{"formula": "Cu2ZnSiSeS3", "sg": "Cm, no. 8", "xc": "r2SCAN+rVV10", "density [g/cm^3]": 4.46, "formation energy ΔEcp relative to the most competing phases [meV per atom]": 9, "cohesive energy per atom [eV per atom]": 3.95}
{"formula": "AgZnGaSe3", "sg": "C222, no. 21", "xc": "r2SCAN+rVV10", "density [g/cm^3]": 5.59, "formation energy ΔEcp relative to the most competing phases [meV per atom]": 31, "cohesive energy per atom [eV per atom]": 3.25}
{"formula": "ScGe3", "sg": "Cmcm", "xc": "r2SCAN", "density [g/cm^3]": 5.91, "formation energy ΔEcp relative to the most competing phases [meV per atom]": 63, "cohesive energy per atom [eV per atom]": 4.30, "total DOS at the Fermi energy [per eV per atom]": 0.31}
{"formula": "BeSiAsP", "sg": "I212121, no. 24", "xc": "r2SCAN+rVV10", "density [g/cm^3]": 3.36, "formation energy ΔEcp relative to the most competing phases [meV per atom]": 8, "cohesive energy per atom [eV per atom]": 4.20}
{"formula": "KCu2Ga3", "sg": "Cmcm, no. 63", "xc": "r2SCAN", "density [g/cm^3]": 5.71, "formation energy ΔEcp relative to the most competing phases [meV per atom]": 21, "cohesive energy per atom [eV per atom]": 3.01, "total DOS at the Fermi energy [per eV per atom]": 0.39}
{"formula": "Ba3Ca2Si2N6", "sg": "C2/c, no. 15", "xc": "r2SCAN", "density [g/cm^3]": 4.69, "formation energy ΔEcp relative to the most competing phases [meV per atom]": -35, "cohesive energy per atom [eV per atom]": 4.94}
{"formula": "ThP2", "sg": "Pnma, no. 62", "xc": "r2SCAN", "density [g/cm^3]": 7.39, "formation energy ΔEcp relative to the most competing phases [meV per atom]": 31, "cohesive energy per atom [eV per atom]": 5.48, "total DOS at the Fermi energy [per eV per atom]": 0.11}
{"formula": "ZnGaPbBi3", "sg": "Imm2, no. 44", "xc": "r2SCAN+rVV10", "density [g/cm^3]": 7.84, "formation energy ΔEcp relative to the most competing phases [meV per atom]": 118, "cohesive energy per atom [eV per atom]": 2.46, "total DOS at the Fermi energy [per eV per atom]": 0.13}